DFT results

GeIrV [F-43m] by r2SCAN → shear modulus 73.9 GPa, Young's modulus 198 GPa